Calculated properties

Calculations on a nearest-neighbor V(O)–Ti(Hf) pair in HfSiO4 (I41/amd, no. 141) (charge -1, spin 1/2, about Cs symmetry, nucleus: O with 1 Si at 1.68 Å and 2 Hf at 2.13 to 2.21 Å, 4.47 Å from the atom with the most spin) with r2SCAN on HSE06 geometries yield an oxygen-17 quadrupole coupling constant (QCC) of -2.51 MHz and a Voronoi atomic spin population ρ of -0.004 electrons. With r2SCAN, we obtain for a Ga atom (bonded to 4 O; to 5 O without the defect; 3.92 Å from the defect) at an O vacancy (charge 0; the missing O was bonded to 2 In and 1 Ga; nearest metals Ga at 1.4 Å, In at 2.1 Å, In at 2.5 Å, Ga at 2.9 Å and Ga at 3.3 Å) in In-Ga-O in the amorphous phase (In:Ga at. ratio 1:2) (remark: not checked against measurements; a learned potential made the glass; with the core hole its sign may differ) an initial-state Ga 1s core-level binding energy shift relative to the Ga average in the defect-free film of -0.01 eV and a defect-induced initial-state shift in the Ga 1s binding energy of the same atom of 0.15 eV. With PBEsol ΔSCF on r2SCAN+rVV10 geometries, we obtain for an N atom (bonded to 2 C and Zr, and to Al of the surface) of intact adsorbed ZrCp(NMe2)3 on OH-terminated amorphous Al2O3 (7.2 OH nm⁻²) (coverage 0.45 per nm²) (remark: not checked against measurements; one small patch, and a learned potential made the glass; the surface is metastable, as it has a lower form; at best metastable, as a reacted form is lower; a bond of the surface opens) a nitrogen 1s core-level binding-energy shift relative to gas-phase CpZr(NMe2)3 N bonded to 2 C and Zr, averaged over 3 atoms of 0.70 eV. With r2SCAN on HSE06 geometries, we obtain for Al on Zr's site next to Ge on Zr's site in monoclinic ZrO2 (P21/c) (charge 0, spin 1/2, about C1 symmetry, nucleus: O with 1 Al at 1.93 Å and 1 Zr at 2.21 Å, with the most spin) (remark: a lower, rearranged state exists) an oxygen-17 quadrupole coupling constant (QCC) of -12.8 MHz and a Voronoi atomic spin population ρ of 0.763 electrons. With LDA, we obtain for a bilayer of H-MoSTe (Te-Mo-S from the bottom) on H-MoSTe (S-Mo-Te from the bottom) sliding from AbA BcB to AbA CaC stacking (sites lettered from the bottom, anions in capitals) (remark: not checked against measurements; the LDA lacks long-range dispersion) an interlayer binding energy of 11.93 meV Å⁻². With DD-PBE0 on HSE06 geometries, we obtain for Pt on Mg's site in MgO (Fm-3m) (charge +1, spin 1/2, about D4h symmetry, nucleus: Mg with 6 O at 2.02 to 2.11 Å, 4.28 Å from the atom with the most spin, mean of 2 alike) an e²qQ/h for ²⁵Mg of -4.30 MHz and a Voronoi atomic spin population ρ of 0.010 electrons. With r2SCAN, we obtain for an O atom (bonded to 2 Ga and 1 Zn; 3.36 Å from the defect) at interstitial H (charge -1; as a hydroxyl; nearest metals Ga at 2.4 Å, Ga at 2.5 Å, Ga at 2.6 Å, Ga at 2.6 Å and Ga at 2.9 Å) in amorphous Ga-Zn oxide (Ga:Zn = 5:1) (remark: such values missed their lab check; a learned potential made the glass; metals trap two of the electrons; includes a lasting rearrangement of the glass) a C_Q (e²qQ/h) of ¹⁷O of 4.89 MHz and an EFG asymmetry parameter η of 0.73. With transition-state theory on r2SCAN+rVV10 with PBEsol's prefactor, we obtain for a single Ru adatom at a B step (with a triangular microfacet), with Ta in every third site of its edge, of Ru(0001) (remark: this method missed its lab check on barriers; the program warned about an electronic state; the slab's magnetism may be an artefact; the added element's arrangement is assumed; the prefactor is assumed, and may be tenfold off) a kex,down per path (T = 25 °C) of 240 s⁻¹, a kex,down per path (T = 100 °C) of 26000 s⁻¹, a kex,down per path (T = 250 °C) of 5.7e+06 s⁻¹ and a kex,down per path (T = 400 °C) of 1.1e+08 s⁻¹. Calculations on B-La co-doped wurtzite AlN with 8.33% B and 8.33% La on the cation sites (stress-free, one quasi-random Al40B4La4N48 cell, lowest unconstrained path found for polarization reversal in 48 formula units) with HSE06 on r2SCAN+rVV10 geometries (remark: not checked against measurements) yield a polarisation switching barrier of 51.7 meV per formula unit. With r2SCAN, we obtain for Fe on Ga's site next to S on N's site in wurtzite GaN (P63mc) (charge 0, Cs symmetry, local vibrational mode: the highest of 3, mainly a stretch of Ga-S, in a phonon gap) a kinetic energy distribution (KED) fraction for the S atom in the defect of 0.75, a kinetic energy fraction of the mode localized on a Ga neighbor at 2.23 Å from the defect S of 0.18, a kinetic energy fraction of the mode localized on a Fe neighbor at 2.25 Å from the defect S of 0.03 and a vibration angle of the defect's S atom with respect to the c-axis of 63 °. Calculations on NH4⁺-assisted cleavage by F⁻ of the Si–N bond in a Si(CH3)(NH2)2-NHSiH3 cluster representing SiCN in water (3 further explicit waters, etchant at 1 mol/L, its parts already together, associative path) with PBE0-D3(BJ)/SMD//B3LYP-D4 (remark: this method missed its lab check; the change with temperature is unreliable; probably overstates the barrier, as another protonated group would leave first; ωB97M-V's Si-N barriers are far below those from measured etch rates) yield a log10 of the per-bond transition state theory rate in s⁻¹ at 80 °C with 1 M preformed etchant complex of 3.3. With optB88-vdW//rev-vdW-DF2, we obtain for the reaction 7/3 Al(C2H5)3(g) + RuCl4(g) → RuAl(s) + 4/3 AlCl3(g) + 7 C2H4(g) + 7/2 H2(g) (remark: this method missed its lab check, putting depositions too far uphill) a reaction energy without zero-point or thermal corrections of -0.90 eV, a Gibbs free energy of reaction at 200 °C and 1 bar partial pressure of each gas of -6.99 eV, a Gibbs free energy of reaction at 300 °C and 1 bar partial pressure of each gas of -8.06 eV and a Gibbs free energy of reaction at 400 °C and 1 bar partial pressure of each gas of -9.11 eV. With r2SCAN+rVV10, we obtain for a surface W atom (bonded to H, O and 10 W, and to S of the adsorbate; 1.1 Å below the adsorbate-free surface's top heavy atom) beside reacted EtSH (split into C2H5S (on W) and H (on W)) on p(2×1)-O/W(110) (0.5 ML, threefold hollow) (coverage 0.88 per nm²) (remark: other products may be lower) a bonded W–H distance of 1.84 Å, a bonded W–O distance of 2.13 Å, a minimum bond distance r_min(W–W) of 2.68 Å, a longest W-W bond distance of 3.27 Å and a r(W_surf–S_ads) of 2.50 Å. Calculations on an O atom (bonded to 1 Ga and 3 Zn at 1.87 to 2.06 Å) in a-InGaZnO (In:Ga:Zn = 1:1:2) (defect-free, quenched sample 7) with r2SCAN (remark: such values missed their lab check; a learned potential made the glass) yield a C_Q (e²qQ/h) of ¹⁷O of -2.89 MHz and an EFG asymmetry parameter η of 0.55. Calculations on monoclinic P21/c HfO2 with 3.12% anion-site C doping and 3.12% of O sites vacant for charge compensation (stress-free, Hf32C2O60 cell) with LDA (remark: not checked against measurements) yield an average ion-clamped dielectric constant ε∞ of 5.21. Calculations on an O atom (bonded to 1 Ga and 2 Zn; 3.17 Å from the defect) at an O vacancy holding one H (charge -1; as H on metal; the missing O was bonded to 2 Ga and 2 Zn; nearest metals Zn at 1.3 Å, Ga at 1.9 Å, Ga at 2.4 Å, Zn at 2.5 Å and Zn at 2.9 Å) in a-InGaZnO (In:Ga:Zn = 1:1:4) with r2SCAN (remark: not checked against measurements; a learned potential made the glass; metals trap two of the electrons, and in HSE06 such forms are almost never as stable as charge +1; without the cell's charged background, about 0.2 eV higher per unit of positive charge; with the core hole its sign may differ) yield an initial-state O 1s core-level binding energy shift relative to the O average in the defect-free film of 0.05 eV and a defect-induced initial-state shift in the O 1s binding energy of the same atom of -0.07 eV.